Simulation summary

amorphous In-Ga-Zn-O (In:Ga:Zn = 5:1:3), O atom (neighbours Ga at 1.82 Å (which has 4 O), In at 2.08 Å (5 O), In at 2.18 Å (6 O)), undefected host, quenched structure no. 3 by LAK ΔSCF on r²SCAN geometries (remark: not checked against measurements; a learned potential made the glass) -> core-electron binding energy shift ΔCEBE of O 1s from the O mean in the defect-free film 0.00 eV
methylated amorphous SiO2 (a model of SiOCH), with 2.8 Si-CH3 and 1.4 OH per nm², carrying the product of O-H* + Ru(PhEt)(Et-chd) → O-Ru(PhEt)(Et-chd·H)*, reaction Ru(PhEt)(Et-chd·H)* + H2 → RuH(PhEt)* + Et-chd·H2, supercell area 1.45 nm², p_gas = 10 Pa by transition-state theory on HSE06-D3(BJ)//r²SCAN+rVV10 (remark: not checked against measurements; a higher saddle may lie on the way; a lower path may exist; an unconfirmed saddle; its electronic state is in doubt; one patch of a glass that a learned potential made; the slab may have a lower form; with estimated vibrations) -> log10(k/s⁻¹) from the adsorbed state at 250 °C -3.1
one Mg atom on a free-standing pristine HfSe2 monolayer with the octahedral 1T structure by r²SCAN+rVV10 (remark: not checked against measurements; may not be converged) -> permeation barrier across the sheet, referenced to the landing site 3.23 eV
isolated Mo adatom on Ta(110) with 25% Co in the top layer by transition-state theory on r²SCAN+rVV10 with PBEsol's prefactor (remark: not checked against measurements; the adatom is metastable, as it's lower once it enters or rearranges the surface; the slab's magnetism may be an artefact; the added element's arrangement is assumed) -> hopping rate per path in the easiest direction at 25 °C 6.5e-16 s⁻¹, hopping rate per path in the easiest direction at 100 °C 2.5e-10 s⁻¹, hopping rate per path in the easiest direction at 250 °C 0.00060 s⁻¹, hopping rate per path in the easiest direction at 400 °C 2.1 s⁻¹
gas-phase fragmentation of CH2I⁺ to H⁺ and neutral CHI by ωB97M-V//ωB97X-D3(BJ) (remark: not checked against measurements; a ground state's spin is unsure) -> D(0 K) 9.51 eV
β-Si3N4(0001) surface bearing 6.0 NH2 and 6.0 NH per nm², with adsorbed PH3, coverage 0.67 × 10¹⁴ cm⁻², molecular state by rev-vdW-DF2//r²SCAN+rVV10 (remark: not checked against measurements) -> E_ads (negative for stable adsorption) -0.21 eV
amorphous HfO2 with 6.7 OH/nm², inhibitor layer of imidazole (bound by imidazole + OH* → C3H3N2* + H2O), 1.19 nm² periodic slab model by ωB97M-V//r²SCAN+rVV10 (remark: r2SCAN+rVV10 missed its lab check on layers' densities and losses; one patch of a glass that a learned potential made; the full layer is unfavourable at 200 °C and 100 Pa) -> saturated surface coverage, with filling stopped when sites run out or the energy gain per further molecule is more than 0.5 eV below that of the first 3.3 molecules per nm²
Rh monomer at an A step (square microfacet) on Ir(111) by r²SCAN+rVV10 -> minimum Ir distance at the step's foot 2.54 Å, Bader net atomic charge at the bottom of the step 0.10 e, absolute value of the Hirshfeld magnetic moment at the step's foot 0.00 μ_B
aqueous half-reaction [SeO3(OH)]⁻ + 2 H⁺ + 2 e⁻ ⇌ [SeO2(OH)]⁻ + H2O by ωB97M-V/C-PCM//B3LYP-D4 with no outer waters (remark: the same calculation in ωB97M-V/SMD missed its lab check) -> standard electrode potential vs SHE 0.87 V
clean Rh(111), C atom (bonded to H and 2 C, and to Rh of the surface; one of 2 alike) of intact adsorbed MgCp2, 1.01 nm⁻² coverage by r²SCAN+rVV10 (remark: partly dissociated, with a bond stretched by over 18%; at best metastable, as a reacted form is lower) -> bond distance R(C–H) 1.09 Å, d_min(C–C) 1.44 Å, longest C–C bond length 1.46 Å, interatomic distance of the C-Rh bond (adsorbate to substrate) 2.19 Å, height h above the top non-H atom of the adsorbate-free slab 2.3 Å
W-substituted In2O3 (Ia-3, 3.12% of In atoms replaced, dopant density 9.5×10²⁰ cm⁻³), periodic supercell, dopant charge state q = 0, site next to 6 O, undoped r2SCAN cell parameters, site point group 2, SOC not included by r²SCAN (remark: not checked against measurements; another form is close in energy, and other methods may prefer it) -> mean energy of the second-lowest majority-spin W d level in the conduction band (above the valence band edge) 4.05 eV, bottom of the second-lowest majority-spin W d level in the conduction band (above the valence band edge) 3.85 eV, top of the second-lowest majority-spin W d level in the conduction band (above the valence band edge) 4.27 eV, filling of the second-lowest majority-spin W d level in the conduction band 0.0 %, share on W of the second-lowest majority-spin W d level in the conduction band 53 %
an isolated pair of neutral Be and Sr atoms, lowest electronic state found, head-on collision, by centre-of-mass energy by scalar-relativistic LDA (remark: not checked against measurements) -> minimum approach distance at an energy of 1000 eV 0.3432 Å, minimum approach distance at an energy of 3000 eV 0.2008 Å
SiFI–TiSi2(131) adsorption system (Strukturbericht C54 substrate, Si/Ti termination, Miller indices in the a < b < c setting) by RPBE//rev-vdW-DF2 (remark: the same calculation in rev-vdW-DF2 missed its lab check; some starts fell apart, so it may be short-lived) -> energy of formation from HF(g), SiH4(g), HI(g) and H2(g) -2.84 eV
a-Ga-Zn-O (cation ratio Ga:Zn = 2:1), O atom (bonded to 2 Ga and 1 Zn; 3.55 Å from the defect) at an O vacancy (charge +2; the missing O was bonded to 3 Ga; nearest metals Ga at 2.0 Å, Ga at 2.2 Å, Ga at 2.4 Å, Zn at 3.1 Å and Ga at 3.1 Å) by r²SCAN (remark: not checked against measurements; a learned potential made the glass; without the cell's charged background, about 0.2 eV higher per unit of positive charge; with the core hole its sign may differ) -> initial-state ΔBE(O 1s) vs. the O mean in the defect-free film 0.02 eV, O 1s binding energy shift without final-state effects, relative to the same atom in the absence of the defect -0.03 eV
gaseous FeI2(CO)4, name: tetracarbonyldiiodoiron by binary-encounter-Bethe (BEB) theory on Hartree-Fock orbitals with an ωB97M-V threshold (remark: not checked against measurements; Hartree-Fock's electronic state may differ from DFT's) -> maximum total electron-impact ionization cross section 22.3 Å², electron energy at the peak of the ionisation cross section 74 eV
CH3CH2O adsorbed on Ru(0001) precovered with 1.9 (Cp) per nm², 1.59 nm² cell by RPBE//rev-vdW-DF2 (remark: the same calculation in rev-vdW-DF2 missed its lab check on clean surfaces; the clean surface's cell may differ in width) -> change in adsorbate binding energy from the clean surface (positive = weakened, negative = strengthened) 0.33 eV
electron-impact ion-pair formation from gas-phase ZrCl(OH)3 yielding ZrCl(OH)2⁺ and OH⁻ by CCSD(T)//ωB97X-D3(BJ) (remark: not checked against measurements) -> thermochemical threshold Eth(0 K) 10.57 eV
the gas-phase ion-pair formation e⁻ + PMe2(OSiMe3) → PMe(OSiMe3)⁺ + CH3⁻ + e⁻ by B2GP-PLYP-D3(BJ)//ωB97X-D3(BJ) (remark: not checked against measurements) -> thermochemical threshold Eth(0 K) 9.82 eV
an extra In atom in borosilicate glass with four B to 15 Si, charge +2, mean over cells' lowest sites by r²SCAN (remark: the glass is a bond-switching model) -> Bader charge of In 1.51 e, total spin moment of the cell 1 μ_B
the transition state in the aqueous cleavage of the Si-Si bond of SiH(SiH3)2-SiH3 (a cluster model of silicon) by HF with HCl, 3 further explicit waters, etchant at 1 mol/L, its parts already together, direct path with no adduct; at this point: Si-F forms, Si-Si breaks and 2 H transfers by B3LYP-D4/C-PCM -> Si(central)–Si(leaving) bond length 2.887 Å, imaginary frequency magnitude 154 cm^-1, forming Si–F bond distance 1.772 Å, angle θ between the incipient bond and the bond to the leaving group (LG) 177 degrees
a stack of amorphous Hf0.5Zr0.5O2 on amorphous SiO2, interface 1 by HSE06 (remark: one small model of the interface; this method missed its lab check) -> ΔEV, EV(a-Hf0.5Zr0.5O2) − EV(a-SiO2) 0.78 eV, conduction band edge offset between amorphous Hf0.5Zr0.5O2 and amorphous SiO2 (positive when the Hf0.5Zr0.5O2 edge is lower) 1.38 eV
BN (space group F-43m), N vacancy, +1 charge state, 1 × 10²⁰ defects per cm³, excluding phonon scattering by free carriers by r²SCAN + T-matrix and Boltzmann transport (remark: this method missed its lab check on dopants that give free carriers; the defect's scattering is probably a little low; a lower structure may have been missed; this charge state may not be the stable one) -> phonon thermal conductivity degradation (T = 300 K) 51 %, Δ(1/κ) at 300 K 1.3 m K/kW
amorphous In-Ga oxide (In:Ga = 1:2), O atom (bonded to 1 In and 2 Ga; 3.44 Å from the defect) at interstitial H (charge -1; as a hydroxyl; nearest metals Ga at 2.4 Å, In at 2.5 Å, In at 2.8 Å, Ga at 2.9 Å and Ga at 3.0 Å) by HSE06 on r²SCAN geometries (remark: such values missed their lab check; a learned potential made the glass; it may ionize in a larger cell; metals trap two of the electrons, and in HSE06 such forms are almost never as stable as charge +1) -> C_Q (e²qQ/h) of ¹⁷O 5.14 MHz
MgO, substitutional Cd impurity at the Mg site, neutral defects, 1 × 10²⁰ cm⁻³, 300 K, RTA by PBEsol (partly with r²SCAN force constants) + T-matrix and Boltzmann transport (remark: the same calculation in r2SCAN missed its lab check) -> cut-off frequency below which phonon modes account for 50% of the lattice heat conduction 6.8 THz, mean free path below which phonons carry 50% of the heat 22 nm